Computed values

- In on Si's site near the interface of SiO2 on Si(001), 3.6 Å into the Si from interface 1: HSE06 (remark: one site in one model; this method missed its lab check) transition level above valence band of Si (0/-1) 0.23 eV